PtTe (R-3m)
functional: PET-OMat-S (machine-learned potential)
ΔE_f: -0.36 eV atom⁻¹

cubic BaTiO3 (Pm-3m), +2.4% biaxial strain in the (110) plane
functional: CHGNet 0.3.0 (machine-learned potential)
strain-induced change in total energy: 13.93 meV per atom
average of the two in-plane principal stresses (tension taken as positive): 6.887 GPa